We ran r2SCAN + a Boltzmann size-effect model on CaCu5-type YCu₅ (P6/mmm, no. 191) (J ∥ [112̄0] on (0001), single crystal, Fuchs-Sondheimer-type diffuse surfaces with p = 0) (remark: not checked against measurements; its bulk resistivity comes from a calculation that missed its lab check) and found that its thin-film resistivity at 295 K and 5 nm thickness is 21.0 μΩ·cm, its thin-film resistivity at 295 K and 10 nm thickness is 17.1 μΩ·cm and its thin-film resistivity at 295 K and 20 nm thickness is 14.7 μΩ·cm.
We ran GGA-PBEsol on silicon (Fd3̄m, no. 227) (pure shear stress on the (111) plane in the [1̄1̄2] direction) and found that its true shear stress at a shear strain of 1.4% is 0.77 GPa, its true shear stress at a shear strain of 3.5% is 1.95 GPa, its true shear stress at a shear strain of 7% is 4.02 GPa, its true shear stress at a shear strain of 10.5% is 6.08 GPa, its true shear stress at a shear strain of 14% is 8.06 GPa and its true shear stress at a shear strain of 17.5% is 9.61 GPa.
When the gas-phase dissociative ionization e⁻ + Nb(NtBu)(OH)3 → Nb(NtBu)(OH)2⁺ + OH + 2 e⁻ is calculated with r2SCAN-D4//ωB97X-D3(BJ) (remark: not checked against measurements), the thermochemical reaction threshold ΔE(0 K) is 11.67 eV.
We ran r2SCAN+rVV10 on rescaled rev-vdW-DF2 geometries on O absorbed interstitially just under the Si-terminated TaSi₂(101̄2) surface (O in its lowest-energy position at 2.15–4.3 Å depth, 1.0 atoms nm⁻²) (remark: the same calculation in rev-vdW-DF2 missed its lab check on pure metals) and found that its absorption energy (O referenced to gas-phase H₂O − H₂, negative = exothermic) is 1.71 eV and its energy referenced to oxygen adsorbed on the surface is 3.30 eV.
We ran r2SCAN meta-GGA on an O atom (bonded to 2 In and 1 Ga; to 2 In and 2 Ga without the defect; 1.59 Å from the defect) at interstitial H (charge +1; as a hydroxyl; nearest metals Ga at 2.4 Å, Ga at 2.5 Å, In at 2.6 Å, In at 2.9 Å and In at 3.1 Å) in amorphous In-Ga-O with In:Ga = 1:2 (remark: such values missed their lab check; a learned potential made the glass; the sign means little, as η is near 1) and found that its ¹⁷O NMR quadrupolar coupling parameter C_Q is -3.55 MHz and its quadrupolar asymmetry parameter η_Q is 0.95.
We ran PBEsol (partly with r2SCAN force constants) + T-matrix and Boltzmann transport on P on N's site in wurtzite GaN (P63mc) (neutral, 1e20 defects/cm³, averaged over directions) (remark: the same calculation in r2SCAN missed its lab check) and found that its lattice thermal conductivity at 300 K with a boundary scattering length of 20 nm is 17.1 W/mK, its lattice thermal conductivity at 300 K with a boundary scattering length of 100 nm is 40.5 W/mK and its lattice thermal conductivity at 300 K with a boundary scattering length of 1000 nm is 85.5 W/mK.
When the intermediate in the aqueous cleavage of the Si-Si bond of Si(OH)3-SiH3 (a cluster model of silicon) by HF with HCl (3 further explicit waters, etchant at 1 mol/L, its parts already together, associative path; at this point: adduct) is calculated with B3LYP-D4/C-PCM, the Si–Si distance to the leaving group is 2.355 angstrom, the d(Si–F) of the new bond is 1.764 angstrom and the entering group–reaction centre–leaving group bond angle is 87 deg.
When an O atom (bonded to 2 Ga and 1 Zn; 3.71 Å from the defect) at interstitial H (charge -1; as a hydroxyl; nearest metals Ga at 2.4 Å, Ga at 2.4 Å, Ga at 2.5 Å, Ga at 2.5 Å and Ga at 2.6 Å) in amorphous Ga-Zn-O with Ga:Zn = 2:1 is calculated with LAK on r2SCAN geometries (remark: such values missed their lab check; a learned potential made the glass; metals trap two of the electrons, and in HSE06 such forms are almost never as stable as charge +1), the ¹⁷O NMR quadrupolar coupling parameter C_Q is 3.97 MHz.